crystal	space group	system	functional	remark	result	experimental value
MoI + Cl channel of gas-phase MoClI dissociation	-	-	B2GP-PLYP-D3(BJ)//ωB97X-D3(BJ)	not checked against measurements	dissociation energy at 0 K 3.86 eV	-
BPSG oxide with atomic ratios B/Si = 3/14 and P/Si = 2/14 (simulation cell Si₂₈B₆P₄O₇₅)	-	one Ne atom, at one cell's bottleneck, in a ring of 7 Si, 1 B, 3 P and 11 O atoms, centred 2.42 Å from the nearest atom of the undisturbed glass, closest contact Ne to O 2.53 Å	rev-vdW-DF2 on r2SCAN+rVV10 geometries	not checked against measurements; the glass is a bond-switching model	permeation barrier (highest point on the lowest-barrier path through the glass, relative to the free gas) 0.25 eV; E_TS − E_min for diffusion (TS: highest point of the easiest path through the glass, min: lowest-energy site) 0.33 eV	-
N substituting for Te in free-standing monolayer 2H-MoTe₂	-	-	dielectric-dependent range-separated hybrid r2SCAN	such values missed their lab check	charge-state transition level (+1/0) referenced to the VBM 0.18 eV; charge-state transition level (+1/0) under the CBM 1.72 eV; charge-state transition energy E(+1/0) on the absolute vacuum scale -5.22 eV; charge-state transition level (0/-1) referenced to the VBM 0.94 eV; charge-state transition level (0/-1) under the CBM 0.96 eV; charge-state transition energy E(0/-1) on the absolute vacuum scale -4.46 eV	-
gaseous MoCl4(NEt2)⁻	-	triplet, anion of: tetrachloro(diethylamido)molybdenum	PBE0-D3(BJ)//ωB97X-D3(BJ)	the singlet is spin-contaminated, so the true gap is probably about twice this	singlet–triplet electronic energy gap (E_S − E_T) 0.38 eV	-
Si–O bond cleavage in Si(OSiH₃)₂F-OSiH₃ (a cluster model of SiO₂) by NH₃ in aqueous solution	-	3 further explicit waters, etchant at 1 mol/L, an alternative to the lowest path found, associative path	ωB97M-V/SMD//B3LYP-D4	this method missed its lab check; the vibrations don't confirm a saddle	maximum Gibbs energy rise from the reactants or any minimum to a later transition state at 25 °C 79.2 kJ mol⁻¹	-
GaN	-	Sb_Ga center	DD-RSH-CAM	a charge may not be stable	ZPL (h⁺ capture at q = +1) 3.08 eV; Franck-Condon shift d_FC for capture of a hole by a center of charge +1 0.73 eV; ⟨ħω⟩ (h⁺ capture, initial q = +1) 77 meV; Huang–Rhys factor (lower bound) for hole capture in the +1 charge state 9.5; classical hole capture barrier (q = +1) 1.90 eV; luminescence peak if a centre of charge +1 captures a hole radiatively 2.35 eV	-
bond scission of adsorbed SiH₂I₂ that gives SiH₂I* and I* on molybdenum (111)	-	-	harmonic transition-state theory on r2SCAN+rVV10//rev-vdW-DF2	the same calculation in rev-vdW-DF2 missed its lab check on barriers; it probably has a faster way to split; no saddle, as the path falls straight to the products; a reactant or product has no intact minimum; further bonds break past the saddle	log10(k_1/s⁻¹), forward step, T = 200 °C 10.1; log10(k_1/s⁻¹), forward step, T = 300 °C 10.6; log10(k_1/s⁻¹), forward step, T = 400 °C 10.9; log10 of the fraction of gas-phase collisions with the surface that lead to reaction at 300 °C 0.0	-
short-circuited VN(111)/Al₀.₆₇Sc₀.₃₃N(0001)/VN(111) capacitor with a wurtzite film and V-terminated electrodes	-	8 cation planes thick, ordered alloy with zigzag chains of the rarer cation, rock-salt VN strained to fit the film, abrupt single-domain model, at the interface that the polarization points away from	r2SCAN+rVV10	not checked against measurements; an electrode reconstructed	area-normalised count of contacts from film nitrogen to electrode vanadium 25.3 per nm²; minimum d(N–V) across the interface (film N, electrode V) 2.13 Å; mean separation of film N and electrode V atoms in contact across the interface 2.23 Å; area-normalised count of contacts from film aluminum to electrode vanadium 14.5 per nm²; minimum d(Al–V) across the interface (film Al, electrode V) 2.51 Å; mean separation of film Al and electrode V atoms in contact across the interface 2.75 Å	-
beta-Si3N4	P63/m	B on Si's site next to interstitial H, in its lowest form at each charge	HSE	the pair may not be bound; not checked against measurements	lowest eigenvalue of the elastic dipole tensor in charge state -2, with the Fermi level at the VBM (positive for lattice expansion) -8.1 eV; middle eigenvalue of the elastic dipole tensor, charge state -2, E_F at the valence band maximum (positive for lattice expansion) -0.9 eV; maximum eigenvalue of the elastic dipole tensor P_ij for q = -2 and E_F = E_VBM (positive = expansive) 6.3 eV	-
gaseous MoCp(CO)2(NO)	-	name: dicarbonyl(cyclopentadienyl)(nitrosyl)molybdenum	ωB97M-V//ωB97X-D3(BJ)	-	contribution of nitrogen 2p atomic orbitals to the molecular orbital holding the excess electron in the relaxed anion 38 %; contribution of oxygen 2p atomic orbitals to the molecular orbital holding the excess electron in the relaxed anion 29 %; contribution of molybdenum 4d atomic orbitals to the molecular orbital holding the excess electron in the relaxed anion 15 %; contribution of carbon 2p atomic orbitals to the molecular orbital holding the excess electron in the relaxed anion 14 %; RMS orbital radius of the additional electron in the relaxed negative ion 2.0 Å	-
bare Ru(0001)	-	reaction [C2H3O2]* + MoCl5 → Cl* + [C2H3O2]MoCl4* at a full inhibitor layer of acetic acid (bound by AcOH → C2H3O2* + ½ H2; 7.6 per nm²), 1.57 nm² cell, gas at 10 Pa	transition-state theory on rev-vdW-DF2//r2SCAN+rVV10	not checked against measurements; each molecule is taken to wait as the bound ion; the adsorbed precursor is ionized, so this holds only at about one per cell; with estimated vibrations	log10 of the rate constant from the adsorbed state in s⁻¹ at 400 °C -7.3	-
Ti substituting for S in free-standing monolayer 2H-WS₂	-	-	rev-vdW-DF2	not checked against measurements	formation energy when neutral (from hcp Ti and α-S) 3.13 eV	-
monoclinic ZrO2	P21/c	interstitial N, charge -2, spin 1/2, about C1 symmetry, nucleus: O with 3 Zr at 2.04 to 2.15 Å, 2.51 Å from the atom with the most spin	PBEsol on HSE06 geometries	this charge is never the stable one	¹⁷O A_iso -9.36 MHz; anisotropic ¹⁷O hyperfine coupling constant b (A∥ = a + 2b) -8.43 MHz; net unpaired spin inside the atomic Voronoi polyhedron 0.053 electrons	-
TaN	P-6m2	free-standing [10-10] nanowire (d = 0.73 nm), 20 atoms per repeat, as Ta10N10	RPBE on rescaled r2SCAN geometries	-	computed energy gap 0.08 eV	undoped TaN (ε, hexagonal, P-62m): band gap = 0 eV (a metal, no gap)
alpha-cristobalite SiO₂ (101) surface carrying 4.9 × 10¹⁴ single silanols/cm²	-	band of the antisymmetric C-H stretch of CH3 bonded to N (the higher in wavenumber of 2 such; 2 modes per cell) at the reacting site after the step O-H* + SiMe2(NMe2)2 → O-SiMe2(NMe2)* + HNMe2, 1.6 nm² cell	rev-vdW-DF2	not checked against measurements; the product may have lower forms	IR band intensity per simulation cell (electric field along the surface normal) 0.8 km/mol	-
OSG (SiCOH) with one methyl group per Si atom (modeled as Si₂₂C₂₂O₃₃H₆₆)	-	one He atom, at one cell's bottleneck, centred 1.64 Å from the nearest atom of the undisturbed glass, closest contact He to H 2.29 Å	rev-vdW-DF2 on r2SCAN+rVV10 geometries	not checked against measurements; the glass is a bond-switching model; the top is approximate, as no saddle converged	permeation barrier (highest point on the lowest-barrier path through the glass, relative to the free gas) 0.09 eV; E_TS − E_min for diffusion (TS: highest point of the easiest path through the glass, min: lowest-energy site) 0.15 eV	-
gaseous ZrCpBr3	-	name: tribromo(cyclopentadienyl)zirconium	r2SCAN-D4//ωB97X-D3(BJ)	not checked against measurements	vertical ionisation energy (VIE) 9.04 eV; adiabatic ionization energy (AIE) 8.88 eV; vertical EA 0.83 eV; adiabatic electron affinity 1.32 eV; vertical detachment energy of the anion 1.54 eV	-
Ta₄N₅	I4/m	-	r2SCAN+rVV10//rev-vdW-DF2	not checked against measurements	heat of formation at 298 K from solid tantalum and N₂ gas at 1 bar, with harmonic phonons -1.328 eV atom⁻¹	-
Mo(NH)I₂* → MoNI₂* + H* on the Mo/N-terminated β-Mo₂N(001) surface	-	-	rev-vdW-DF2	this method missed its lab check; the program warned about an electronic state	activation energy from the adsorbed reactant 1.17 eV	-
clean α-Al₂O₃(0001)	-	C atom (in C2H5; bonded to 3 H and C) of reacted ZnEt2 (split into C2H5Zn (on O) and C2H5 (on Al)), coverage 0.73 per nm²	r2SCAN on r2SCAN+rVV10 geometries	other products may be lower	ground-state QTAIM charge of C 0.01 e; Bader charge on core-ionised C, counting the hole's positive charge -1.09 e; adsorbate's uptake of Bader electrons in response to core ionisation (overstates the charge transfer) 0.11	-
the gas-phase reaction In(nPr)Cl2 → InCl2 + nPr	-	-	a collision-limit estimate on r2SCAN-D4//PBE0-D3(BJ)	not checked against measurements	upper limit of log10 k∞ (k∞ in s⁻¹) at 200 °C -5.2; upper limit of log10 k∞ (k∞ in s⁻¹) at 300 °C -0.9; upper limit of log10 k∞ (k∞ in s⁻¹) at 400 °C 2.2	-
Rh₄Al₁₃	C2/m	-	r2SCAN+rVV10//rev-vdW-DF2	not checked against measurements	Δ_fG at T = 200 °C within the harmonic approximation -0.630 eV atom⁻¹; Δ_fG at T = 300 °C within the harmonic approximation -0.629 eV atom⁻¹; Δ_fG at T = 400 °C within the harmonic approximation -0.627 eV atom⁻¹	-
Σ5 (210) symmetric tilt grain boundary about the [001] axis in L12 Al₃Sc, with Si substituting for Al	-	2.68 solute atoms per nm²	LAK + Landauer transport	the same calculation in r2SCAN missed its lab check on pure metals' clean boundaries; may not be converged	segregation-induced change in GB specific resistance 0.23 fΩ m²; ASR (area-specific resistance) 1.79 fΩ m²; average probability of electron reflection 50.7 %; area-normalised Landauer conductance, G/A 0.2830 ×10¹⁵ S/m²	-
Hf₀.₅Zr₀.₅O₂:Ce (Pca2₁, Ce on 25% of cation sites)	-	stress-free, one quasi-random Hf12Zr12Ce8O64 cell	r2SCAN+rVV10	-	volume per cation 35.49 Å³; average anion off-centering along the polar direction, relative to the fluorite sites 0.228 Å	-